Simulation summary

Crystal & Case & Method & Remark & Result \\
\hline
surface reaction SiCl$_3$CH$_2$CHCH$_2$(a) → CH$_2$CHCH$_2$(a) + SiCl$_3$(a) on Si-terminated MnP-structured RhSi(011) (axes b < a < c) & - & r2SCAN+rVV10//rev-vdW-DF2 & not checked against measurements & reaction energy (each species adsorbed separately) -0.82 eV \\
reaction Al(CH3CH(CH2)CH3)(Me-amd)* → Al(CH3CH(CH2)CH3)* + Me-amd* on Al-terminated θ-CuAl2(001) & Me-amd: N,N'-dimethylacetamidinate & r2SCAN+rVV10//rev-vdW-DF2 & this method puts whole depositions too far uphill & reaction energy (each species adsorbed separately) 0.37 eV \\
amorphous Al2O3 with 7.2 F per nm² & reaction F* + SiMe3(NMe2) → NMe2* + SiMe3F (SiMe3(NMe2) = (dimethylamino)trimethylsilane), 1.11 nm² cell & rev-vdW-DF2//r2SCAN+rVV10 & not checked against measurements; one patch of a glass that a learned potential made; other bonds change too; the slab has a lower form & reaction energy (from the separated reactants to the adsorbed products) -0.30 eV; reaction energy (from the separated reactants to the separated products) 0.54 eV; desorption energy of the gaseous product 0.84 eV \\
the reaction cyclo[C(CC)CCCHCHCH]* → cyclo[CCCCHCHCH]* + C2* on Ru(10-15) & - & rev-vdW-DF2 & not checked against measurements & reaction energy (each species adsorbed separately) 0.11 eV \\
Ir(cyclo-CCHCHCHCH)(C$_2$H$_4$)$_2$* → Ir(C$_2$H$_4$)$_2$* + cyclo-CCHCHCHCH* on Ir(211) & - & r2SCAN+rVV10//rev-vdW-DF2 & this method puts whole depositions too far uphill & reaction energy (each species adsorbed separately) -0.10 eV \\
reaction MoH(NH2)Cp2* → MoHCp2* + NH2* on Mo/N-terminated β-Mo2N(001) & - & optB88-vdW//rev-vdW-DF2 & this method puts whole depositions too far uphill & reaction energy (each species adsorbed separately) -0.05 eV \\
reaction Ni(CH3CH(CH2)CH3)Cl* → Ni(CH3C(CH2)CH3)Cl* + H* on Al/Ni-terminated NiAl(110) & - & optB88-vdW//rev-vdW-DF2 & this method puts whole depositions too far uphill & reaction energy (each species adsorbed separately) -0.28 eV \\
step H$_2$O* + I* → HI* + OH* on TaSi$_2$(10$\bar{1}$2) with Si termination & - & RPBE//rev-vdW-DF2 & not checked against measurements; the surface itself rearranges & reaction energy (each species adsorbed separately) 0.43 eV \\
a-Si$_3$N$_4$ slab terminated by NH$_2$ (4.3 nm⁻²) and NH (4.3 nm⁻²) & reaction [C6H4N3]* + HfCl4 → Cl* + [C6H4N3]HfCl3 at a full inhibitor layer of benzotriazole (bound by benzotriazole + NH2* → C6H4N3* + NH3; 3.4 per nm²), less one molecule per cell,, surface cell area 1.16 nm² & r2SCAN+rVV10 & not checked against measurements; its edge-sharing tetrahedra may be unusually reactive; one patch of a glass that a learned potential made; the slab has a lower form & reaction energy (from the separated reactants to the adsorbed products) -0.89 eV; reaction energy (from the separated reactants to the separated products) 0.25 eV \\
W native oxide, modeled as a-WO$_3$ with 4.1 OH/nm² & reaction O-H* + Mo(NtBu)2(NMe2)2 → O-Mo(NtBu)(NHtBu)(NMe2)2* (Mo(NtBu)2(NMe2)2 = bis(tert-butylimido)bis(dimethylamido)molybdenum), surface cell area 1.46 nm² & HSE06-D3(BJ)//r2SCAN+rVV10 & not checked against measurements; one patch of a glass that a learned potential made & reaction energy (from the separated reactants to the adsorbed products) -2.03 eV \\
surface reaction CH$_3$CH$_2$OH* + F* ⟶ CH$_3$CH$_2$O* + HF* on the W(110) slab & - & r2SCAN+rVV10//rev-vdW-DF2 & not checked against measurements & reaction energy (each species adsorbed separately) 0.09 eV \\
hydroxylated monoclinic ZrO2(-111), with 4.5 bridging OH per nm² & reaction C2H3O2* + H2 → AcOH + H* at a full inhibitor layer of acetic acid (bound by AcOH + OH* → C2H3O2* + H2O; 4.5 per nm²), 1.33 nm² cell & rev-vdW-DF2//r2SCAN+rVV10 & r2SCAN+rVV10 missed its lab check on layers' densities and losses & reaction energy (from the separated reactants to the adsorbed products) 0.92 eV; reaction energy (from the separated reactants to the separated products) 2.12 eV; desorption energy of the gaseous product 1.20 eV \\
SiF$_2$N(CH$_3$)$_2$* → N(CH$_3$)$_2$* + SiF$_2$* on Co/Si-terminated CoSi(100) & - & r2SCAN+rVV10//rev-vdW-DF2 & not checked against measurements; the slab's lower magnetic state isn't used & reaction energy (each species adsorbed separately) 0.71 eV \\
the reaction SiHCH3* → CH3* + SiH* on Ni-terminated δ-Ni2Si(100) (axes b < a < c) & - & optB88-vdW//rev-vdW-DF2 & not checked against measurements & reaction energy (each species adsorbed separately) 0.47 eV \\
the reaction CH3N(C)CH2CNCH2* → CH3N(C)CH2CNCH* + H* on Ni(111) & - & rev-vdW-DF2 & not checked against measurements & reaction energy (each species adsorbed separately) -0.07 eV \\
OH-covered Cu$_2$O(100) (5.6 bridging OH per nm²), a model for native Cu oxide & reaction [C2H3O2]* + MoCl5 → Cl* + [C2H3O2]MoCl4* at a full inhibitor layer of acetic acid (bound by AcOH + OH* → C2H3O2* + H2O; 5.6 per nm²), surface cell area 1.43 nm² & HSE06-D3(BJ)//r2SCAN+rVV10 & not checked against measurements & reaction energy (from the separated reactants to the adsorbed products) -1.04 eV \\
reaction Ti(N(CH3)2)3(NH2)(Cp)* → Ti(N(CH3)2)2(NH2)(Cp)* + N(CH3)2* on N/Ti-terminated TiN(100) & - & optB88-vdW//rev-vdW-DF2 & this method puts whole depositions too far uphill & reaction energy (each species adsorbed separately) -1.25 eV \\
hydrogen abstraction from NH$_3$* by iPr-amd* yielding NH$_2$* and HiPr-amd* on the (0001) surface of cobalt & HiPr-amd: N,N'-diisopropylacetamidine, iPr-amd: N,N'-diisopropylacetamidinate & rev-vdW-DF2 & not checked against measurements & reaction energy (each species adsorbed separately) 0.29 eV \\
SiICH$_3$* dissociation to CH$_3$* + SiI* on Si-terminated TiSi$_2$ (C54) (111) & - & r2SCAN+rVV10//rev-vdW-DF2 & not checked against measurements & reaction energy (each species adsorbed separately) 0.42 eV \\
amorphous Ta2O5 with 4.7 OH per nm² & reaction O-H* + RuCp2 → O-Ru(C5H5)* + CpH (RuCp2 = bis(cyclopentadienyl)ruthenium), 1.27 nm² cell & rev-vdW-DF2//r2SCAN+rVV10 & not checked against measurements; one patch of a glass that a learned potential made; the slab has a lower form & reaction energy (from the separated reactants to the adsorbed products) -0.06 eV; reaction energy (from the separated reactants to the separated products) 1.29 eV; desorption energy of the gaseous product 1.35 eV \\
reaction Ti(CH3CH(CH2)CH3)(N(CH3)2)2Cl* → Ti(N(CH3)2)2Cl* + CH3CH(CH2)CH3* on Al-terminated γ-TiAl(110) & - & optB88-vdW//rev-vdW-DF2 & this method puts whole depositions too far uphill & reaction energy (each species adsorbed separately) -0.31 eV \\
monolayer MoS2 & etch step F2(g) → 2 F (together on 1 S) (F2 breaking its F-F bond), 1.40 nm² supercell & r2SCAN+rVV10 & not checked against measurements & reaction energy (from the separated reactants to the product) -1.92 eV \\
elementary step Al(CH$_3$)F$_2$* + * → AlF$_2$* + CH$_3$* on Rh(211) & - & optB88-vdW//rev-vdW-DF2 & this method puts whole depositions too far uphill & reaction energy (each species adsorbed separately) -0.48 eV \\
a-SiO$_2$ (1 OH per 6 Si, Si$_{36}$O$_{75}$H$_6$ supercell) & reaction Si-OH + HF → Si-F + H2O of one molecule with one Si-OH bond, attack at Si with 4 O nearest neighbors, breaking a typical 1.61 Å bond to O, which has 1 H and 1 Si as neighbors and a bond angle of 124° & PBE0-D3(BJ) on r2SCAN+rVV10 geometries & the same calculation in r2SCAN+rVV10 missed its lab check on reaction energies; the glass is a bond-switching model & reaction energy (from the free gas and the empty glass, with the by-product removed to the gas, negative if favourable) -0.25 eV \\